| crystal | space group | case | method | result |
|---|---|---|---|---|
| Zr3SnS8 | - | two-dimensional structure | SevenNet-l3i5 (machine-learned potential) | formation energy -1.22 eV per atom |
| tetragonal CsKBrI | P4mm, No. 99 | +1% (100) biaxial strain | WC | calculated lowest direct bandgap 4.042 eV |
| AuCu3-type MgPd3 | - | - | PBE | crystallographic density D_x 9.138 g/cc; average nearest-neighbor distance ⟨d_NN⟩ 2.805 angstrom; a-axis lattice constant 3.967 angstrom; avg. NN distance at the Pd site (12 neighbors) 2.805 angstrom |
| monoclinic Mn3PtTe4 | C2/m, No. 12 | FM ordering | LDA | cell volume per atom 20.4 Å3/atom |